Relaxed structures from a DFT study of these cases:
- (cyclopentadienyl)tris(dimethylamido)hafnium adsorbed on hydroxylated rutile SnO2(110), with 4.7 terminal OH and 4.7 bridging OH per nm²
- the reaction O-H* + HfCp(NMe2)3 → O-Hf(C5H5)(NMe2)2* + HNMe2 (HfCp(NMe2)3 = (cyclopentadienyl)tris(dimethylamido)hafnium) on hydroxylated rutile SnO2(110), with 4.7 terminal OH and 4.7 bridging OH per nm²
- the reaction O-H* + HfCp(NMe2)3 → O-Hf(NMe2)3* + CpH (with further changes of bonds; HfCp(NMe2)3 = (cyclopentadienyl)tris(dimethylamido)hafnium) on hydroxylated rutile SnO2(110), with 4.7 terminal OH and 4.7 bridging OH per nm²

They can include metastable forms and reference structures, such as a clean host or a free molecule. Learned potentials proposed many of the starting structures, and made any amorphous part.

A slab (C6H41HfN3O108Sn48), relaxed in r2SCAN+rVV10 with the first 90 atoms held:
207
Lattice="11.7086 0 0 4.0184 10.9974 0 0 0 37.5" pbc="T T F"
H 0.828 0.143 6.003
H 3.453 1.976 6.006
H 6.062 3.806 6
H 8.692 5.643 6.003
H 11.317 7.475 6.007
H 13.927 9.304 6.001
O 2.922 1.295 6.444
O 5.537 3.125 6.444
O 8.164 4.962 6.444
O 10.786 6.794 6.445
O 13.402 8.622 6.445
O 4.319 10.459 6.444
H 6.565 1.755 6.693
H 9.187 3.588 6.692
H 11.807 5.422 6.694
H 2.718 7.256 6.695
H 5.341 9.089 6.694
H 7.963 10.921 6.693
O 7.095 1.01 7.107
O 9.716 2.843 7.107
O 12.337 4.676 7.109
O 3.249 6.51 7.108
O 5.871 8.343 7.108
O 8.492 10.176 7.108
O 9.669 0.12 8.24
O 12.29 1.953 8.241
O 3.202 3.786 8.242
O 5.824 5.618 8.24
O 8.445 7.452 8.241
O 11.066 9.284 8.242
Sn 2.659 1.777 8.392
Sn 5.279 3.61 8.392
Sn 7.901 5.443 8.391
Sn 10.522 7.275 8.392
Sn 13.143 9.109 8.392
Sn 4.056 10.942 8.392
Sn 8.5 1.793 8.464
Sn 11.122 3.626 8.466
Sn 2.034 5.459 8.466
Sn 4.655 7.292 8.465
Sn 7.277 9.125 8.466
Sn 9.898 10.958 8.466
O 4.719 1.633 8.638
O 7.339 3.466 8.635
O 9.961 5.299 8.638
O 12.582 7.132 8.638
O 3.494 8.965 8.635
O 6.116 10.798 8.637
O 7.262 0.776 9.745
O 9.883 2.609 9.745
O 12.504 4.442 9.746
O 3.417 6.274 9.746
O 6.038 8.107 9.745
O 8.659 9.94 9.746
O 11.658 0.071 10.449
O 5.192 3.738 10.449
O 7.813 5.57 10.449
O 2.571 1.904 10.45
O 10.434 7.403 10.45
O 13.056 9.236 10.45
Sn 1.314 0.911 11.747
O 5.114 1.058 11.712
Sn 3.936 2.744 11.747
O 7.735 2.891 11.712
Sn 6.556 4.577 11.747
O 10.356 4.724 11.713
Sn 9.178 6.41 11.747
O 12.977 6.557 11.713
Sn 11.799 8.243 11.747
O 3.89 8.39 11.713
Sn 14.42 10.076 11.748
O 6.511 10.223 11.714
Sn 7.173 0.904 11.802
Sn 9.794 2.737 11.802
Sn 12.415 4.57 11.802
Sn 3.328 6.403 11.802
Sn 5.949 8.236 11.802
Sn 8.57 10.069 11.802
O 9.226 0.759 11.857
O 11.847 2.592 11.857
O 2.76 4.425 11.858
O 5.381 6.258 11.858
O 8.002 8.091 11.858
O 10.623 9.924 11.857
O 2.657 1.782 13.054
O 5.278 3.615 13.054
O 7.899 5.448 13.054
O 10.52 7.28 13.054
O 13.141 9.114 13.054
O 4.054 10.947 13.054
O 7.123 0.983 13.847
O 9.746 2.817 13.849
O 3.275 6.456 13.849
O 5.901 8.296 13.834
O 8.529 10.149 13.836
O 12.372 4.636 13.858
O 9.645 0.17 15.039
O 12.26 1.998 15.049
O 8.428 7.498 15.048
O 11.035 9.331 15.033
Sn 11.694 0.02 15.111
Sn 2.599 1.845 15.125
Sn 5.226 3.679 15.1
O 3.17 3.823 15.072
Sn 7.852 5.518 15.096
O 5.794 5.659 15.052
Sn 4.609 7.335 15.137
Sn 10.482 7.351 15.103
Sn 7.251 9.18 15.111
Sn 13.096 9.181 15.087
Sn 5.85 0.015 15.154
O 4.659 1.695 15.197
Sn 8.472 1.85 15.153
O 7.286 3.533 15.195
Sn 11.092 3.683 15.163
O 9.912 5.367 15.198
Sn 13.708 5.508 15.177
O 12.534 7.189 15.17
O 3.454 9.029 15.168
O 6.062 10.856 15.185
O 7.206 0.864 16.447
O 6.006 8.171 16.395
O 8.583 10.03 16.434
O 9.831 2.7 16.456
O 12.453 4.52 16.486
O 3.358 6.367 16.473
O 13.028 9.271 17.101
O 11.603 0.134 17.176
O 2.472 1.941 17.203
O 5.125 3.802 17.156
O 7.774 5.64 17.154
O 10.436 7.461 17.164
O 5.052 1.136 18.274
O 7.674 2.962 18.28
O 10.32 4.781 18.294
O 3.906 8.457 18.27
O 6.453 10.255 18.32
Sn 3.872 2.788 18.434
Sn 6.518 4.617 18.418
Sn 9.171 6.458 18.417
O 12.957 6.614 18.374
Sn 5.939 8.278 18.402
Sn 14.349 10.114 18.439
Sn 1.224 0.895 18.542
Sn 7.123 0.972 18.503
Sn 9.741 2.816 18.515
Sn 11.793 8.321 18.467
Sn 8.519 10.152 18.488
O 9.189 0.842 18.629
Sn 12.385 4.633 18.552
O 5.373 6.291 18.64
Sn 3.287 6.521 18.555
O 8.001 8.129 18.608
O 10.561 9.978 18.603
O 11.815 2.619 18.734
O 2.755 4.492 18.725
O 13.081 9.197 19.698
O 2.681 1.719 19.828
O 5.295 3.581 19.797
O 7.915 5.441 19.795
O 10.534 7.248 19.808
O 4.05 10.714 19.842
H 3.228 0.981 20.227
H 5.825 2.835 20.198
H 8.441 4.699 20.212
H 11.063 6.505 20.219
O 6.852 1.425 20.466
O 9.437 3.267 20.481
O 12.079 5.087 20.504
O 3.335 7.156 20.524
O 5.94 8.456 20.484
O 8.308 10.618 20.462
H 6.253 0.764 20.846
H 8.8 2.634 20.843
H 11.513 4.41 20.901
H 6.272 7.629 20.859
H 7.782 9.938 20.902
H 2.729 6.645 21.074
H 13.361 9.324 21.256
Hf 4.278 9.288 21.522
H 9.64 0.588 21.609
H 11.7 1.39 21.715
H 5.174 6.256 21.848
H 1.641 1.843 22.134
N 13.801 9.567 22.18
C 0.788 1.225 22.439
N 5.18 10.815 22.514
C 13.387 10.955 22.455
H 8.284 0.017 22.587
C 5.167 6.576 22.891
H 3.168 0.28 22.956
H 13.558 7.628 22.976
N 4.705 7.945 23.033
C 13.249 8.65 23.189
H 12.155 8.702 23.191
H 6.176 6.445 23.314
H 9.864 0.327 23.354
H 12.154 1.593 23.418
H 4.51 5.872 23.426
H 6.685 9.632 23.391
C 6.359 10.672 23.352
H 13.616 8.919 24.179
H 2.153 0.015 24.381
C 4.623 8.278 24.441
H 4.308 9.314 24.581
H 5.591 8.15 24.95
H 3.904 7.629 24.963

A slab (C6H41HfN3O108Sn48), relaxed in r2SCAN+rVV10 with the first 90 atoms held:
207
Lattice="11.7086 0 0 4.0184 10.9974 0 0 0 37.5" pbc="T T F"
H 0.828 0.143 6.003
H 3.453 1.976 6.006
H 6.062 3.806 6
H 8.692 5.643 6.003
H 11.317 7.475 6.007
H 13.927 9.304 6.001
O 2.922 1.295 6.444
O 5.537 3.125 6.444
O 8.164 4.962 6.444
O 10.786 6.794 6.445
O 13.402 8.622 6.445
O 4.319 10.459 6.444
H 6.565 1.755 6.693
H 9.187 3.588 6.692
H 11.807 5.422 6.694
H 2.718 7.256 6.695
H 5.341 9.089 6.694
H 7.963 10.921 6.693
O 7.095 1.01 7.107
O 9.716 2.843 7.107
O 12.337 4.676 7.109
O 3.249 6.51 7.108
O 5.871 8.343 7.108
O 8.492 10.176 7.108
O 9.669 0.12 8.24
O 12.29 1.953 8.241
O 3.202 3.786 8.242
O 5.824 5.618 8.24
O 8.445 7.452 8.241
O 11.066 9.284 8.242
Sn 2.659 1.777 8.392
Sn 5.279 3.61 8.392
Sn 7.901 5.443 8.391
Sn 10.522 7.275 8.392
Sn 13.143 9.109 8.392
Sn 4.056 10.942 8.392
Sn 8.5 1.793 8.464
Sn 11.122 3.626 8.466
Sn 2.034 5.459 8.466
Sn 4.655 7.292 8.465
Sn 7.277 9.125 8.466
Sn 9.898 10.958 8.466
O 4.719 1.633 8.638
O 7.339 3.466 8.635
O 9.961 5.299 8.638
O 12.582 7.132 8.638
O 3.494 8.965 8.635
O 6.116 10.798 8.637
O 7.262 0.776 9.745
O 9.883 2.609 9.745
O 12.504 4.442 9.746
O 3.417 6.274 9.746
O 6.038 8.107 9.745
O 8.659 9.94 9.746
O 11.658 0.071 10.449
O 5.192 3.738 10.449
O 7.813 5.57 10.449
O 2.571 1.904 10.45
O 10.434 7.403 10.45
O 13.056 9.236 10.45
Sn 1.314 0.911 11.747
O 5.114 1.058 11.712
Sn 3.936 2.744 11.747
O 7.735 2.891 11.712
Sn 6.556 4.577 11.747
O 10.356 4.724 11.713
Sn 9.178 6.41 11.747
O 12.977 6.557 11.713
Sn 11.799 8.243 11.747
O 3.89 8.39 11.713
Sn 14.42 10.076 11.748
O 6.511 10.223 11.714
Sn 7.173 0.904 11.802
Sn 9.794 2.737 11.802
Sn 12.415 4.57 11.802
Sn 3.328 6.403 11.802
Sn 5.949 8.236 11.802
Sn 8.57 10.069 11.802
O 9.226 0.759 11.857
O 11.847 2.592 11.857
O 2.76 4.425 11.858
O 5.381 6.258 11.858
O 8.002 8.091 11.858
O 10.623 9.924 11.857
O 2.657 1.782 13.054
O 5.278 3.615 13.054
O 7.899 5.448 13.054
O 10.52 7.28 13.054
O 13.141 9.114 13.054
O 4.054 10.947 13.054
O 7.125 0.985 13.845
O 9.747 2.816 13.849
O 5.901 8.293 13.837
O 8.524 10.146 13.835
O 12.374 4.635 13.858
O 3.278 6.455 13.851
O 9.642 0.17 15.04
O 11.036 9.331 15.027
Sn 5.85 0.015 15.136
Sn 11.694 0.019 15.108
Sn 2.599 1.846 15.127
O 12.262 1.999 15.053
Sn 5.226 3.678 15.102
O 3.172 3.822 15.075
Sn 7.853 5.517 15.095
O 5.794 5.657 15.057
Sn 4.609 7.336 15.145
Sn 10.482 7.352 15.104
O 8.427 7.498 15.054
Sn 7.247 9.178 15.118
Sn 13.096 9.18 15.087
O 4.659 1.694 15.202
Sn 8.472 1.849 15.156
O 7.286 3.529 15.19
Sn 11.094 3.685 15.164
O 9.914 5.369 15.195
Sn 13.71 5.509 15.177
O 12.534 7.188 15.169
O 3.452 9.029 15.166
O 6.064 10.858 15.182
O 7.19 0.862 16.449
O 5.994 8.182 16.405
O 8.596 10.036 16.425
O 9.83 2.702 16.451
O 12.459 4.523 16.488
O 3.354 6.367 16.478
O 7.78 5.625 17.145
O 13.02 9.272 17.102
O 11.606 0.128 17.163
O 2.481 1.942 17.213
O 5.13 3.785 17.162
O 10.446 7.467 17.167
O 7.669 2.959 18.274
O 10.324 4.779 18.275
O 3.899 8.459 18.284
O 6.47 10.273 18.291
O 5.048 1.121 18.357
Sn 3.874 2.789 18.442
Sn 6.523 4.62 18.419
Sn 9.173 6.45 18.41
O 12.966 6.613 18.39
Sn 5.937 8.273 18.425
Sn 14.348 10.121 18.434
Sn 1.215 0.889 18.538
Sn 7.127 0.973 18.503
Sn 9.744 2.815 18.507
O 8.002 8.113 18.545
Sn 11.8 8.316 18.475
Sn 8.518 10.131 18.466
O 9.186 0.842 18.595
Sn 12.386 4.631 18.558
O 5.373 6.288 18.617
Sn 3.292 6.521 18.561
O 11.818 2.618 18.714
O 2.76 4.492 18.744
O 10.557 9.979 18.667
O 13.086 9.203 19.697
O 2.66 1.734 19.843
O 5.292 3.591 19.806
O 7.932 5.422 19.78
O 10.531 7.249 19.811
O 4.024 10.751 19.832
H 5.825 2.863 20.22
H 8.459 4.68 20.197
H 11.055 6.502 20.225
H 3.151 1.036 20.324
O 6.962 1.482 20.476
O 9.45 3.254 20.472
O 12.039 5.064 20.503
O 3.413 7.186 20.527
O 5.985 8.582 20.462
O 8.134 10.292 20.482
H 6.781 9.156 20.614
H 8.803 2.62 20.818
H 11.45 4.388 20.871
H 6.546 0.78 20.986
H 8.848 9.921 21.011
H 3.34 6.487 21.186
H 13.36 9.459 21.235
Hf 4.293 9.247 21.507
H 11.716 1.378 21.638
H 5.631 6.469 21.818
H 9.71 0.63 22.043
H 1.617 1.841 22.184
N 13.794 9.529 22.188
C 0.748 1.214 22.419
H 13.374 7.489 22.476
N 5.141 10.805 22.517
C 13.441 10.843 22.743
C 5.381 6.653 22.863
H 12.361 10.914 22.918
N 4.733 7.941 23.03
C 13.183 8.441 22.968
H 12.098 8.585 23.034
H 3.088 0.286 23.102
H 4.743 5.827 23.22
H 12.043 1.577 23.372
H 6.315 6.6 23.444
C 6.255 10.674 23.44
H 6.584 9.638 23.507
H 9.943 0.011 23.688
H 13.593 8.415 23.976
C 4.508 8.209 24.434
H 1.974 0.025 24.451
H 4.065 9.197 24.578
H 3.838 7.463 24.888
H 5.447 8.179 25.009

A slab (C11H47HfN3O108Sn48), relaxed in r2SCAN+rVV10 with the first 90 atoms held:
218
Lattice="11.7086 0 0 4.0184 10.9974 0 0 0 37.5" pbc="T T F"
H 0.828 0.143 6.003
H 3.453 1.976 6.006
H 6.062 3.806 6
H 8.692 5.643 6.003
H 11.317 7.475 6.007
H 13.927 9.304 6.001
O 2.922 1.295 6.444
O 5.537 3.125 6.444
O 8.164 4.962 6.444
O 10.786 6.794 6.445
O 13.402 8.622 6.445
O 4.319 10.459 6.444
H 6.565 1.755 6.693
H 9.187 3.588 6.692
H 11.807 5.422 6.694
H 2.718 7.256 6.695
H 5.341 9.089 6.694
H 7.963 10.921 6.693
O 7.095 1.01 7.107
O 9.716 2.843 7.107
O 12.337 4.676 7.109
O 3.249 6.51 7.108
O 5.871 8.343 7.108
O 8.492 10.176 7.108
O 9.669 0.12 8.24
O 12.29 1.953 8.241
O 3.202 3.786 8.242
O 5.824 5.619 8.24
O 8.445 7.452 8.241
O 11.066 9.284 8.242
Sn 2.659 1.777 8.392
Sn 5.279 3.61 8.392
Sn 7.901 5.443 8.391
Sn 10.522 7.275 8.392
Sn 13.143 9.109 8.392
Sn 4.056 10.942 8.392
Sn 8.5 1.793 8.465
Sn 11.122 3.626 8.466
Sn 2.034 5.459 8.466
Sn 4.655 7.292 8.465
Sn 7.277 9.125 8.466
Sn 9.898 10.958 8.466
O 4.719 1.633 8.638
O 7.339 3.466 8.635
O 9.961 5.299 8.638
O 12.582 7.132 8.639
O 3.494 8.965 8.635
O 6.116 10.798 8.637
O 7.262 0.776 9.745
O 9.883 2.609 9.745
O 12.504 4.442 9.746
O 3.417 6.274 9.745
O 6.038 8.107 9.745
O 8.659 9.94 9.746
O 11.658 0.071 10.449
O 2.571 1.904 10.45
O 5.192 3.738 10.449
O 7.813 5.571 10.449
O 10.434 7.403 10.45
O 13.055 9.236 10.45
Sn 1.314 0.911 11.747
O 5.114 1.058 11.712
Sn 3.936 2.744 11.747
O 7.735 2.891 11.712
Sn 6.556 4.577 11.747
O 10.356 4.724 11.713
Sn 9.178 6.41 11.747
O 12.977 6.557 11.713
Sn 11.799 8.243 11.747
O 3.89 8.39 11.713
Sn 14.42 10.076 11.748
O 6.511 10.223 11.714
Sn 7.173 0.905 11.802
Sn 9.794 2.737 11.802
Sn 12.415 4.57 11.802
Sn 3.328 6.403 11.802
Sn 5.949 8.236 11.802
Sn 8.57 10.069 11.803
O 9.226 0.759 11.857
O 11.847 2.592 11.857
O 2.76 4.425 11.858
O 5.381 6.258 11.858
O 8.002 8.091 11.858
O 10.623 9.924 11.857
O 2.657 1.782 13.054
O 5.278 3.615 13.054
O 7.899 5.448 13.054
O 10.52 7.281 13.055
O 13.141 9.114 13.055
O 4.054 10.947 13.054
O 7.128 0.969 13.855
O 9.737 2.812 13.856
O 12.362 4.64 13.853
O 3.28 6.477 13.85
O 5.91 8.295 13.853
O 8.528 10.133 13.855
O 12.251 1.997 15.038
Sn 11.703 0.021 15.11
O 9.649 0.17 15.068
Sn 2.603 1.847 15.084
Sn 5.227 3.677 15.101
O 3.179 3.833 15.057
Sn 7.851 5.513 15.095
O 5.796 5.657 15.082
Sn 10.473 7.349 15.094
O 8.418 7.493 15.064
Sn 13.098 9.187 15.092
O 11.041 9.33 15.065
Sn 5.847 0.013 15.16
O 4.67 1.695 15.186
Sn 8.464 1.843 15.156
O 7.283 3.529 15.209
Sn 11.081 3.674 15.164
O 9.908 5.363 15.197
Sn 13.707 5.511 15.152
O 12.532 7.2 15.2
Sn 4.626 7.349 15.153
O 3.449 9.035 15.199
Sn 7.246 9.177 15.159
O 6.065 10.853 15.176
O 3.365 6.365 16.449
O 7.203 0.868 16.476
O 9.793 2.699 16.481
O 12.443 4.52 16.456
O 5.986 8.198 16.469
O 8.604 10.029 16.471
O 2.513 1.938 17.104
O 13.027 9.324 17.147
O 11.652 0.152 17.189
O 5.156 3.749 17.185
O 7.779 5.611 17.164
O 10.382 7.469 17.154
O 10.297 4.788 18.304
O 12.922 6.611 18.264
O 3.863 8.458 18.298
O 5.073 1.112 18.353
Sn 3.838 2.767 18.418
O 7.64 2.926 18.434
Sn 6.515 4.632 18.419
Sn 9.151 6.456 18.442
Sn 11.786 8.278 18.396
Sn 14.413 10.137 18.427
O 6.504 10.283 18.389
Sn 7.117 0.941 18.533
Sn 1.32 0.991 18.509
Sn 9.734 2.812 18.538
Sn 12.373 4.623 18.511
Sn 3.271 6.493 18.492
Sn 5.915 8.307 18.528
Sn 8.542 10.131 18.526
O 11.785 2.637 18.646
O 2.74 4.501 18.618
O 9.18 0.798 18.734
O 5.357 6.297 18.678
O 7.987 8.116 18.652
O 10.626 9.949 18.652
O 2.643 1.863 19.732
O 13.203 9.053 19.74
O 5.259 3.64 19.846
O 7.906 5.415 19.813
O 10.564 7.252 19.798
O 4.07 10.918 19.832
H 8.43 4.68 20.236
H 11.1 6.509 20.204
H 13.714 8.347 20.22
H 4.589 10.182 20.255
H 4.807 4.279 20.416
O 9.548 3.31 20.505
O 12.135 5.114 20.467
O 3.042 6.86 20.473
O 5.69 8.743 20.502
O 6.642 1.168 20.598
H 6.22 2.046 20.561
O 8.571 10.191 20.592
H 2.383 6.247 20.834
H 11.565 4.451 20.884
H 5.141 8.071 20.929
H 7.811 9.666 20.89
H 9.173 2.589 21.026
H 3.603 1.549 21.153
H 9.011 0.202 21.312
H 11.277 9.136 21.31
H 9.078 8.083 22.046
H 1.653 1.409 22.248
N 3.768 1.438 22.168
C 11.665 9.65 22.187
C 12.751 10.593 22.16
H 6.432 10.804 22.187
Hf 5.719 0.056 22.333
H 7.029 2.924 22.356
H 4.755 3.288 22.418
H 2.973 3.392 22.417
C 2.499 0.81 22.6
C 3.837 2.795 22.733
H 7.448 8.069 22.742
C 8.506 8.285 22.955
C 7.111 2.65 23.41
N 8.69 9.653 23.408
C 13.374 10.592 23.407
C 11.706 9.045 23.485
H 10.174 0.239 23.699
H 2.466 0.749 23.687
N 6.486 1.373 23.686
H 8.182 2.617 23.657
H 8.835 7.568 23.721
H 3.855 2.738 23.822
H 11.068 8.242 23.825
H 6.664 3.462 24.005
C 12.732 9.642 24.224
H 7.011 9.557 24.683
C 8.074 9.84 24.703
H 8.135 10.88 25.028
C 6.635 1.06 25.096
H 6.302 0.047 25.318
H 12.97 9.426 25.256
H 7.693 1.116 25.389
H 8.56 9.219 25.471
H 6.073 1.765 25.729
